{"formula": "Mg6S5Se", "sg": "C222", "xc": "PET-OMat-S (machine-learned potential)", "V/N [Å^3/atom]": 23.7}
{"formula": "FePt9Cu2", "sg": "P4/mmm", "xc": "DFT (r2SCAN)", "electronic density of states near the Fermi level (within about 0.4 eV) [states/eV per atom]": 0.783, "spin polarisation in the vicinity of the Fermi level [%]": -10.11, "maximum local spin moment [μ_B]": 3.476}
{"formula": "cesium erbium cadmium telluride (CsErCdTe₃)", "sg": "Cmcm", "case": "+0.75% strain applied along the [001] axis", "xc": "DFT (PBEsol)", "theoretical bandgap energy [eV]": 0.00}
{"formula": "SnMoSeTe₃", "sg": "P6̄m2", "xc": "DFT (LDA)", "remark": "doubtful: it includes the strain energy of another functional's geometry", "ΔEf [eV atom⁻¹]": -0.11}